compound & space group & case & method & remark & result \\
\hline
near-interface Si dangling-bond defect (two Ge neighbors, one Si neighbor) in HfO$_2$/SiO$_2$/strained Si$_{0.75}$Ge$_{0.25}$(001) (lattice-matched in plane to Si) & - & 0.6 Å into the Si0.75Ge0.25 from interface 4, the lower (001) face of Si0.75Ge0.25 against SiO2, total charge +1, reaction: Si-H → bare Si + H in a nearby bond & HISS & one path at one site in one model; the same calculation in HSE06 missed its lab check & reverse barrier 0.83 eV \\
the gas-phase dissociation RhCl2Br⁻ → RhCl2 + Br⁻ & - & - & ωB97M-V//ωB97X-D3(BJ) & not checked against measurements; a ground state's spin is unsure & dissociation energy at 0 K 2.41 eV \\
the gas-phase dissociative ionization e⁻ + Sb(OMe)3 → Sb(OMe)2⁺ + OCH3 + 2 e⁻ & - & - & r²SCAN-D4//ωB97X-D3(BJ) & not checked against measurements & thermochemical threshold energy at 0 K 10.00 eV \\
NaCl-type MgO–BeO superlattice with (001) orientation & - & repeated bilayers of 2 and 2 cation planes, free of stress, P4/nmm symmetry, pseudocubic axes chosen so that a ≤ b & DFT (LDA) & not checked against measurements; the rock-salt cell is probably only metastable; the structure is a saddle, not a minimum & lattice constant a 4.012 Å; lattice constant b 4.012 Å; lattice constant c 3.768 Å; volume per formula unit 15.16 Å³ \\
(101)-oriented alpha-cristobalite SiO$_2$ with 4.9 Q3 Si-OH surface sites per nm² & - & band of the O-H stretch of OH bonded to Si (2 modes per cell) at the reacting site before the step O-H* + SiMe2(NMe2)2 → O-SiMe(NMe2)2* + CH4, supercell cross-section 1.6 nm² & DFT-PBEsol & - & mean length of the stretching bonds 0.979 Å \\
α-aluminium oxide & R-3c & Sb-for-Al substitution, +2 charge state, 1 × 10²⁰ defects per cm³, excluding scattering by free carriers, isotropic average & r²SCAN + T-matrix and Boltzmann transport & this method missed its lab check on dopants that give free carriers; the defect's scattering is probably a little low & lattice thermal conductivity at 300 K (free paths limited by boundaries to 20 nm) 10.7 W/(m K); lattice thermal conductivity at 300 K (free paths limited by boundaries to 100 nm) 16.4 W/(m K); lattice thermal conductivity at 300 K (free paths limited by boundaries to 1000 nm) 23.6 W/(m K) \\
zinc blende AlN with Hf on 8.33% of the cation sites and C on 8.33% of the anion sites & - & stress-free, one quasi-random Al44Hf4C4N44 cell & r²SCAN+rVV10 & - & volume per cation site 21.71 Å³ \\
La–Ce co-doped polar o-phase Hf$_{0.5}$Zr$_{0.5}$O$_2$ (Pca2_1) with La on 12.5% and Ce on 6.25% of cation sites, compensated by vacancies on 3.12% of O sites & - & zero stress, single Hf$_{13}$Zr$_{13}$La$_4$Ce$_2$O$_{62}$ SQS, single domain, axis 1 ∥ long axis, axis 3 ∥ P (fluorite reference) & r²SCAN+rVV10 & not checked against measurements; the polar phase is strongly distorted & piezoelectric constant d33 -1.2 pm/V; piezoelectric constant d31 -0.5 pm/V; piezoelectric constant d32 -1.5 pm/V; piezoelectric constant d15 2.2 pm/V; piezoelectric constant d24 6.4 pm/V; piezoelectric constant d33,f of a clamped film (along c) -1.91 pm/V \\
H atom in an interstitial position near the boundary between monoclinic HfO$_2$(001) and amorphous SiO$_2$ & - & within amorphous SiO$_2$, 1.5 Å off interface 1, attached to 1 O in charge state q = +1, to 1 Hf and 1 Si in charge state q = -1 & DFT-HSE06 & one site in one model; the H stays a proton, with its electrons on the stack's own atoms & net spin moment (charge state 0) 1 μB; length of the H atom's shortest bond, to O (charge state 0) 0.962 Å; intrinsic atomic orbital (IAO) charge of the H atom (charge state 0) 0.44 e; largest Hirshfeld spin of one atom, on Hf (charge state 0) 0.33 μB \\
aqueous cleavage of the Si-O bond of Si(OPO(OH)2)(OSiH3)2-OSiH3 (a cluster model of SiO2) by HF2⁻ & - & 1 M etchant, 3 more waters treated explicitly, associative channel & r²SCAN-D4/SMD//B3LYP-D4 & this method missed its lab check; the change with temperature is unreliable & log10 of the Eyring rate per bond in s⁻¹ (80 °C, 1 mol/L of etchant) 8.7 \\
otherwise bare Si(001)-(2×1) & - & reaction Cl* + H* → HCl(g) (recombinative desorption) at neighbouring atoms of two dimers in one row (Si-Cl and Sn-H), periodic surface cell, 2.36 nm² & RPBE//r²SCAN+rVV10 & r2SCAN+rVV10 missed its lab check on barriers; a state with two lone dangling bonds may have a lower, spin-polarized form; the saddle may be that of another motion & activation barrier 1.42 eV; reverse barrier (from the adsorbed products) -0.03 eV; overall barrier (largest rise from any state to a later one, desorption included) 1.44 eV \\
H adsorbed on clean Si(111)-2×2 (adatom and rest-atom structure), 11.7 atoms/nm² & - & reaction H(g) → H(surface), 1.53 nm^2 surface supercell & rev-vdW-DF2//r²SCAN+rVV10 & r2SCAN+rVV10 missed its lab check on metals; a rebuilt layer, which a real surface needn't reach & mean reaction energy (from zero up to this coverage) -3.07 eV \\
O vacancy near the interface of HfO$_2$/SiO$_2$ on Si(001) & - & 2.7 Å into the amorphous SiO2 from interface 2, the first interface of SiO2 with HfO2, at a site bonded to 2 Si, Fermi level at the VBM of Si, against O2 molecules & DFT-r2SCAN & one site in one model; not checked against measurements & formation energy (charge 0) 5.43 eV \\
low-density a-InGaZnO$_4$ (ρ = 5.24 g/cm³) & - & Zn atom (with a share of the trapped electrons; neighbours O at 1.94 and 1.99 Å; nearest metal Ga at 2.46 Å; 3.83 Å from the defect) at interstitial H (charge -1; as a hydroxyl; nearest metals Zn at 2.7 Å, In at 2.7 Å, Ga at 3.0 Å, Ga at 3.1 Å and In at 3.2 Å) & DFT-r2SCAN & not checked against measurements; a learned potential made the glass; metals trap two of the electrons, and in HSE06 such forms are almost never as stable as charge +1; includes a lasting rearrangement of the glass; without the cell's charged background, about 0.2 eV higher per unit of positive charge; with the core hole its sign may differ & initial-state Zn 1s binding-energy shift (relative to its element's mean in the defect-free film) 1.36 eV; initial-state Zn 1s binding-energy shift (relative to the same atom without the defect) 0.70 eV \\
monoclinic hafnium dioxide & - & F–H defect pair (F$_{\mathrm{O}}$–H$_{\mathrm{i}}$), charge +1, spin 1/2, on the O site with 3 Hf at a mean 2.08 Å, about C1 symmetry, nucleus: Hf with 7 O at 2.10 to 2.23 Å and 1 H at 2.34 Å, with the most spin & DFT-HSE06 & hardly checked against measurements for such a metal; this charge is never the stable one; the orbital term is left out, and may be large; the isotropic part lacks core polarization & principal ¹⁷⁷Hf hyperfine value (smallest in size) 3.81 MHz; principal ¹⁷⁷Hf hyperfine value (middle in size) -14.1 MHz; principal ¹⁷⁷Hf hyperfine value (largest in size) -22.6 MHz \\
gaseous AsH2(NEtMe) & - & name: (ethylmethylamino)arsine & B2GP-PLYP-D3(BJ)//ωB97X-D3(BJ) & not checked against measurements; spin-contaminated; the ion is at best metastable & anion vertical detachment energy 0.97 eV \\